Calculated properties

crystal & symmetry & method & density of states within about 0.4 eV of the Fermi level [states/eV per atom] \\
\hline
MgScSe$_{2}$ & R3m & BEEF-vdW & 0.532 \\